First-principles data

* trigonal BiSn5Cu3Au3 (space group P3m1), +1.6% biaxial strain in the (0001) plane: PET-OMAD-S (machine-learned potential) energy relative to the unstrained cell 4.385 meV/atom, mean in-plane stress, positive in tension 2.077 GPa
* Mo4S5Se3 (space group Pm), -1.6% biaxial strain in the (001) plane: GFN1-xTB (tight binding) (remark: doubtful: it relaxed to a cell whose proportions differ from the given one's by over 8%) energy relative to the unstrained cell 5.307 meV/atom, mean in-plane stress, positive in tension -2.913 GPa
* Ti2S3Se, two-dimensional (2D) nanosheet, -2% uniaxial strain along a shortest lattice vector: GFN1-xTB (tight binding) energy relative to the unstrained cell 2.177 meV/atom, uniaxial stress, positive in tension -0.981 N/m
* orthorhombic VLiK2S4 (space group Fddd), +1% biaxial strain in the (001) plane: PET-MAD-S 1.6 (machine-learned potential) energy relative to the unstrained cell 0.598 meV/atom, mean in-plane stress, positive in tension 0.365 GPa
* tetragonal silicon(IV) oxide (space group I4/mmm), +0.5% biaxial strain in the (001) plane: MACE-MPA-0 (machine-learned potential) energy relative to the unstrained cell 0.454 meV/atom, mean in-plane stress, positive in tension 0.812 GPa
* tetragonal ZnMg2O3 (space group I4/mmm), -0.75% biaxial strain in the (001) plane: SevenNet-0 (machine-learned potential) energy relative to the unstrained cell 0.909 meV/atom, mean in-plane stress, positive in tension -2.007 GPa
* monoclinic MoW4C5 (space group Cm), -3% uniaxial strain along [010], other dimensions held: r2SCAN meta-GGA (remark: doubtful) energy relative to the unstrained cell 22.94 meV/atom
* rutile SnO2 (space group P42/mnm), -2% uniaxial strain along [001]: PET-OMat-S (machine-learned potential) energy relative to the unstrained cell 4.646 meV/atom, uniaxial stress, positive in tension -5.936 GPa
* cubic InNiAuMn (space group F-43m), +2.25% shear strain between [110] and [001]: MACE-MPA-0 (machine-learned potential) energy relative to the unstrained cell 1.137 meV/atom, shear stress 0.997 GPa
* trigonal AlInSb2 (space group P3m1), +1.5% uniaxial strain along [11-20], other dimensions held: r2SCAN meta-GGA energy relative to the unstrained cell 1.941 meV/atom, uniaxial stress, positive in tension 1.264 GPa
* trigonal Al2GaAs3 (space group P3m1), -2% biaxial strain in the (11-20) plane: PET-OMAD-S (machine-learned potential) energy relative to the unstrained cell 7.930 meV/atom, mean in-plane stress, positive in tension -2.797 GPa
* monoclinic Zn5CdS3Se3 (space group Cm), +3% biaxial strain in the (100) plane, other dimensions held: Stillinger-Weber (force field) energy relative to the unstrained cell 22.95 meV/atom, mean in-plane stress, positive in tension 5.234 GPa
* orthorhombic Al8MoTi3 (space group Imm2), +1.5% biaxial strain in the (001) plane: EAM (force field) energy relative to the unstrained cell 0.938 meV/atom, mean in-plane stress, positive in tension 0.504 GPa
* TaNb4C5 (space group C2/m), -3% uniaxial strain along [010]: PET-OMAD-S (machine-learned potential) energy relative to the unstrained cell 10.77 meV/atom, uniaxial stress, positive in tension -10.78 GPa
* monoclinic In2GeHfO7 (space group Cm), +3% biaxial strain in the (001) plane: DFT (PBE) energy relative to the unstrained cell 14.34 meV/atom, mean in-plane stress, positive in tension 5.016 GPa
* orthorhombic BST 50/50 (space group Imm2), -0.75% biaxial strain in the (001) plane: MACE-MPA-0 (machine-learned potential) energy relative to the unstrained cell 1.536 meV/atom, mean in-plane stress, positive in tension -2.577 GPa
* tetragonal AlIn2As3 (space group I-4m2), -3.6% biaxial strain in the (110) plane: PBE+D3(BJ) energy relative to the unstrained cell 19.55 meV/atom, mean in-plane stress, positive in tension -3.343 GPa
* Ni2AuSn (space group Cmcm), +2.4% biaxial strain in the (001) plane, other dimensions held: PET-MAD-S 1.6 (machine-learned potential) energy relative to the unstrained cell 15.22 meV/atom, mean in-plane stress, positive in tension 6.592 GPa
* monoclinic Ni2Co2GeSi3 (space group Pm), -1% uniaxial strain along [001]: MACE-MPA-0 (machine-learned potential) energy relative to the unstrained cell 0.520 meV/atom, uniaxial stress, positive in tension -1.348 GPa
* monoclinic VTa3N4O4 (space group Cm), +1.5% uniaxial strain along [010]: RPBE energy relative to the unstrained cell 2.359 meV/atom, uniaxial stress, positive in tension 3.769 GPa
* hexagonal MoWS4 (space group P-6m2), +2% biaxial strain in the (0001) plane, other dimensions held: rev-vdW-DF2 energy relative to the unstrained cell 12.82 meV/atom, mean in-plane stress, positive in tension 5.413 GPa
* monoclinic Hf2CN (space group C2/m), -1% uniaxial strain along [100]: PET-OMat-S (machine-learned potential) energy relative to the unstrained cell 1.433 meV/atom, uniaxial stress, positive in tension -3.799 GPa
* orthorhombic AlGa2As3 (space group Imm2), -0.8% uniaxial strain along [010]: SevenNet-0 (machine-learned potential) energy relative to the unstrained cell 0.373 meV/atom, uniaxial stress, positive in tension -0.624 GPa
* monoclinic SnGe3S4 (space group C2/m), -3% biaxial strain in the (001) plane: r2SCAN meta-GGA energy relative to the unstrained cell 14.82 meV/atom, mean in-plane stress, positive in tension -3.293 GPa